{"compound": "EuPd2Si2", "space_group": "P4/nmm", "method": "HSE06", "volume [Å³/atom]": 18.1}
{"compound": "Zr3Ti2VPd2", "space_group": "C2", "method": "SG4", "density of states within about 0.2 eV of the Fermi level [states/eV per atom]": 1.180}
{"compound": "Mn3PtPdNi7", "space_group": "Pmmm", "method": "LDA", "density of states within about 0.4 eV of the Fermi level [states/eV per atom]": 1.224, "spin polarisation near the Fermi level [%]": 21.62, "largest spin moment on one atom [μB]": 3.084}
{"compound": "BaYBS4", "space_group": "C2/m", "method": "PET-MAD-S 1.6+D3(BJ) (machine-learned potential)", "lowest optical phonon at the zone centre (negative if imaginary) [cm⁻¹]": -44.45}
{"compound": "UPt4Ag", "space_group": "F-43m", "method": "PET-OMat-S (machine-learned potential)", "energy of formation [eV/atom]": -0.55}
{"compound": "Ga2CrTeO8", "space_group": "Cmmm", "system": "-2.4% biaxial strain in the (001) plane", "method": "r2SCAN", "longest distance from Ga to its first shell of neighbours [Å]": 1.966, "strain normal to the (001) plane [%]": 1.600}
{"compound": "NbNi2Al", "space_group": "P4/mmm", "method": "HSE12s", "density of states within about 0.2 eV of the Fermi level [states/eV per atom]": 0.430}
{"compound": "Nd2MnIr2", "space_group": "C2/m", "method": "PET-OMat-S (machine-learned potential)", "remark": "doubtful", "elastic Debye temperature [K]": 190.0}
{"compound": "Cr4Ge2CN", "space_group": "P-3m1", "system": "in the ferromagnetic phase", "method": "v2-sregTM", "net moment [μB/atom]": 0.94}
{"compound": "C16H10HgN4O2", "space_group": "P-1", "system": "at 4.5 GPa", "method": "HSE06+D3(BJ)", "calculated band gap [eV]": 2.19}
{"compound": "LiTiPb2O6", "space_group": "R3", "method": "SevenNet-0 (machine-learned potential)", "volume [Å³/atom]": 13.0}
{"compound": "TiCoSi", "space_group": "P-62m", "system": "biaxially strained by -4.5% in the (10-10) plane, cell otherwise fixed", "method": "TM", "density of states within about 0.2 eV of the Fermi level [states/eV per atom]": 0.695}
{"compound": "MgCdHg2Se4", "space_group": "P3m1", "method": "PBEsol0", "calculated smallest direct gap [eV]": 1.113}
{"compound": "GeSn4S7Se3", "space_group": "P3m1", "system": "using the ZrSn4S7Se3 cell parameters", "method": "HSE06", "calculated band gap [eV]": 0.85}
{"compound": "ZrTa2SiC4", "space_group": "R3m", "method": "optPBE-vdW", "volume [Å³/atom]": 11.2}
{"compound": "WPt6Sn", "space_group": "P4/mmm", "method": "AM05", "density of states within about 0.2 eV of the Fermi level [states/eV per atom]": 0.825}